Computed values

| formula | system | theory | remark | solution energy (against a free Zn atom) [eV] |
|---|---|---|---|---|
| amorphous GeO2 with one added Zn atom | q = +1, E_F = E_g/2 above the VBM, average of the lowest-energy sites of all cells | DD-PBE0 on r2SCAN geometries | not checked against measurements; a learned potential made the glass; charge or spin leaves the guest in some cells; an electronic state is unsure; this method may prefer other sites | -1.18 |